DFT results

Formula & Space group & Case & Functional & Principal ¹³C hyperfine value (smallest in size) [MHz] & Principal ¹³C hyperfine value (middle in size) [MHz] & Principal ¹³C hyperfine value (largest in size) [MHz] & Core-polarization part of the isotropic ¹³C hyperfine coupling [MHz] \\
\hline
4H-SiC & P6_3mc, hexagonal & vanadium atom occupying a silicon lattice site neighboring fluorine in an interstitial position, 4H polytype, charge +1, spin 1/2, on the quasi-cubic site of Si, about C1 symmetry, nucleus: C with 3 Si at 1.87 to 1.88 Å and 1 V at 1.91 Å, 1.91 Å from the atom with the most spin & HSE06 & -14.5 & -15.5 & -21.5 & 6.12 \\
C & Fd-3m & Mn on C's site, charge +1, spin 1, about C3v symmetry, nucleus: C with 4 C at 1.54 to 1.55 Å, 2.97 Å from the atom with the most spin, mean of 12 alike & HSE06 & 0.69 & -1.80 & -2.15 & 0.19 \\